DFT results

AlW₈C₃ (P422)
functional: rev-vdW-DF2
remark: doubtful: it includes the strain energy of another functional's geometry
alloy formation enthalpy from the I4/mcm parent compounds W₂Al and W₂C: 73.28 meV atom⁻¹